First-principles data

Calculations on an isolated Ru adatom on graphene with r2SCAN+rVV10 yield a shortest distance to an C atom at the transition state of the lowest-barrier hop of 2.02 Å, a vertical distance above the clean surface's outermost atom at the saddle of the minimum-barrier hop of 2.04 Å, a Bader charge at the transition state for the most favourable hop of 0.35 e and a magnitude of the adatom's Hirshfeld spin moment at the transition state of the lowest-barrier hop of 1.88 μB.